First-principles data

crystal  symmetry  theory  remark  density [g/cm3]
ZrBiSr2O6  P21/c  r²SCAN  -  6.46
Cu2RuO5  C2/m  r²SCAN  -  4.85
WGaBa2O6  R-3m  r²SCAN+U  -  7.55
Fe8Ge  I4/mmm  r²SCAN  elastically unstable  7.92